DFT results

Compound	Symmetry	Functional	Remark	ΔEf [eV/atom]
Bi1 Ir1 Y1	P-62m	MS0	doubtful: it includes the strain energy of another functional's geometry	-0.67
La5 O12 Pb2	C2/m	MACE-MPA-0 (machine-learned potential)	-	-2.74